Calculated properties

Au_2 on fully CH3-terminated Si(111) (one CH3 on each top Si atom), most stable configuration found, no reaction with the surface
functional: r2SCAN+rVV10
remark: this method missed its lab check; may include a change of the surface itself
per-atom dissociation energy of the supported cluster into isolated adatoms: 1.23 eV
energy required to detach a single atom from the cluster onto the bare surface as an isolated adatom: 2.45 eV
formation energy per atom relative to the bulk metal: 2.17 eV
per-atom atomisation energy of the adsorbed cluster into gas-phase atoms, leaving the clean slab: 1.65 eV

3-atom Rh cluster on the TiN(111) surface terminated with a monolayer of F substituting for the next N layer, lowest-energy configuration found, surface reaction allowed
functional: RPBE
remark: the same calculation in r2SCAN+rVV10 missed its lab check; it reacts with the surface, and a lower structure may well be missing; an idealized termination
per-atom dissociation energy of the supported cluster into isolated adatoms: 1.10 eV
formation energy per atom relative to the bulk metal: 2.30 eV
per-atom atomisation energy of the adsorbed cluster into gas-phase atoms, leaving the clean slab: 2.69 eV